First-principles data

DFT (r2SCAN) run on AgBrPbSe (space group P3m1, no. 156) finished: density = 6.54 g/cm³, energy above competing phases = 49 meV/atom, cohesive energy = 2.95 eV/atom
r2SCAN+rVV10 run on NbSiAs (space group P4/nmm) finished: energy of formation = -0.67 eV per atom